First-principles data

| Formula | Symmetry | System | Method | Remark | Result |
|---|---|---|---|---|---|
| 4H-carborundum | P63mc | Sc_{Si}–Ti_{Si} center, 4H polytype, charge 0, spin 1/2, on the quasi-cubic site of Si and the quasi-cubic site of Si, about C1 symmetry, nucleus: Si with 4 C at 1.86 to 1.88 Å, 1.86 Å from the atom with the most spin, mean of 2 alike | HSE06 | - | atomic spin population (Voronoi partitioning) 0.002 electrons; PAW-sphere s spin population of the atom -0.003 electrons; PAW-sphere p spin population of the atom -0.007 electrons; atomic d spin population ρ_d (PAW sphere) 0.010 electrons |
| α-Al2O3 | R-3c | C on Al's site next to Y on Al's site, charge +2, spin 1/2, about C1 symmetry, nucleus: C with 3 O at 1.29 to 1.30 Å, part of the defect, 2.99 Å from the atom with the most spin | r2SCAN on HSE06 geometries | - | atomic spin population (Voronoi partitioning) 0.000 electrons |
| β-trisilicon tetranitride | P63/m | Al_{Si}–Si_{N} center, charge +1, spin 1/2, on the N site with 3 Si at a mean 1.73 Å, about C1 symmetry, nucleus: Si with 1 N at 1.92 Å, 2 Si at 2.21 Å and 1 Al at 2.49 Å, part of the defect and with the most spin | HSE06 | this charge is never the stable one | atomic spin population (Voronoi partitioning) 0.478 electrons; PAW-sphere s spin population of the atom 0.033 electrons; PAW-sphere p spin population of the atom 0.218 electrons; atomic d spin population ρ_d (PAW sphere) 0.004 electrons |
| rutile tin(IV) oxide | - | F_{O}–Zn_{Sn} center, charge 0, spin 1/2, about Cs symmetry, nucleus: Sn with 6 O at 2.01 to 2.14 Å, 2.14 Å from the atom with the most spin | HSE06 | - | atomic spin population (Voronoi partitioning) -0.006 electrons; PAW-sphere s spin population of the atom -0.004 electrons; PAW-sphere p spin population of the atom -0.007 electrons; atomic d spin population ρ_d (PAW sphere) -0.002 electrons; f component of the site's PAW-sphere spin magnetisation 0.001 electrons |
| monoclinic HfO2 | P21/c | Nb on Hf's site next to S on O's site, charge 0, spin 1/2, on the O site with 3 Hf at a mean 2.08 Å, about C1 symmetry, nucleus: Hf with 7 O at 2.04 to 2.25 Å, 3.35 Å from the atom with the most spin | DD-PBE0 on HSE06 geometries | - | atomic spin population (Voronoi partitioning) 0.005 electrons |
| hexagonal lanthanum sesquioxide | - | N_{O}–Si_{La} center, charge +3, spin 1/2, on the O site with 4 La at a mean 2.39 Å, about C1 symmetry, nucleus: La with 7 O at 2.33 to 2.80 Å and 1 N at 3.01 Å, 3.01 Å from the atom with the most spin | HSE06 | - | atomic spin population (Voronoi partitioning) 0.002 electrons; f component of the site's PAW-sphere spin magnetisation 0.001 electrons |
| ordered Hf0.5Zr0.5O2 | Pc | F_{O}–F_{O} center, polar orthorhombic phase, Hf and Zr in alternate (001) planes, charge +1, spin 1/2, on the O site with 1 Hf and 2 Zr at a mean 2.11 Å and the O site with 2 Hf and 1 Zr at a mean 2.11 Å, about C1 symmetry, nucleus: F with 2 Zr at 2.18 to 2.30 Å, 1 Hf at 2.23 Å and 1 O at 2.47 Å, part of the defect, 2.18 Å from the atom with the most spin | PBEsol on HSE06 geometries | this charge is never the stable one | atomic spin population (Voronoi partitioning) 0.022 electrons |
| zinc-blende Si0.5Ge0.5 | - | Ir_{Si}, an ordered alloy, charge 0, spin 1/2, about C3v symmetry, nucleus: Si with 4 Ge at 2.40 Å, 7.78 Å from the atom with the most spin, mean of 3 alike | PBEsol on HSE06 geometries | - | atomic spin population (Voronoi partitioning) 0.012 electrons |
| cubic yttrium sesquioxide | Ia-3 | N_{O}–V_{O} center, charge 0, spin 1/2, about C1 symmetry, nucleus: Y with 5 O at 2.18 to 2.27 Å, 4.21 Å from the atom with the most spin | HSE06 | - | atomic spin population (Voronoi partitioning) 0.200 electrons; PAW-sphere s spin population of the atom 0.011 electrons; PAW-sphere p spin population of the atom 0.040 electrons; atomic d spin population ρ_d (PAW sphere) 0.040 electrons; f component of the site's PAW-sphere spin magnetisation 0.003 electrons |
| baddeleyite (zirconium(IV) oxide) | - | Si_{Zr}–Ti_{Zr} center, charge +1, spin 1/2, about C1 symmetry, nucleus: Ti with 6 O at 1.81 to 2.29 Å, part of the defect, 4.85 Å from the atom with the most spin | DD-PBE0 on HSE06 geometries | a lower, rearranged state exists | atomic spin population (Voronoi partitioning) 0.000 electrons |
| elemental silicon-I | - | S_{Si}–Ni_{i} center, charge +1, spin 1/2, about C1 symmetry, nucleus: Si with 1 S at 2.32 Å and 3 Si at 2.34 to 2.37 Å, 4.21 Å from the atom with the most spin | r2SCAN on HSE06 geometries | - | atomic spin population (Voronoi partitioning) 0.056 electrons |
| monoclinic gallium sesquioxide | - | Sn_{Ga}–V_{Ga} center, charge 0, spin 1, on the Ga site with 4 O at a mean 1.84 Å and the Ga site with 4 O at a mean 1.84 Å, about C2h symmetry, nucleus: Sn with 6 O at 2.03 to 2.06 Å, part of the defect, 3.68 Å from the atom with the most spin | r2SCAN on HSE06 geometries | - | atomic spin population (Voronoi partitioning) -0.001 electrons |